{"compound": "a-InGaZnO4 obtained at a quenching rate of 3 K ps⁻¹", "system": "O atom (bonded to 1 In, 1 Ga and 1 Zn; 3.90 Å from the defect) at interstitial H (charge -1; as H on metal; nearest metals In at 1.8 Å, Ga at 2.1 Å, Ga at 2.6 Å, Ga at 2.8 Å and Ga at 2.8 Å)", "method": "r²SCAN", "remark": "not checked against measurements; a learned potential made the glass; usually not the lowest form at this charge; includes a lasting rearrangement of the glass; without the cell's charged background, about 0.2 eV higher per unit of positive charge; with the core hole its sign may differ", "O 1s BE shift (initial state only) vs. mean O BE of the defect-free film [eV]": -0.39, "initial-state O 1s core-level binding energy shift relative to the same atom in the defect-free structure [eV]": -0.12}
{"compound": "amorphous In-Ga-Zn oxide (In:Ga:Zn = 2:1:1)", "system": "O atom (bonded to 2 In and 1 Zn; 3.52 Å from the defect) at an O vacancy (charge 0; the missing O was bonded to 3 In and 1 Zn; nearest metals In at 1.8 Å, In at 2.0 Å, Zn at 2.1 Å, In at 2.6 Å and Ga at 3.3 Å)", "method": "r²SCAN", "remark": "not checked against measurements; a learned potential made the glass; with the core hole its sign may differ", "O 1s BE shift (initial state only) vs. mean O BE of the defect-free film [eV]": -0.44, "initial-state O 1s core-level binding energy shift relative to the same atom in the defect-free structure [eV]": 0.24}